crystal & symmetry & functional & remark & energy relative to the composition-weighted average of RbCl and AgCl in their Fm-3m forms [meV per atom] \\
\hline
tetragonal AgRbCl2 & P4/mmm & PET-OMAD-S (machine-learned potential) & doubtful: the cell and its end members may not have kept one structure & 164.6 \\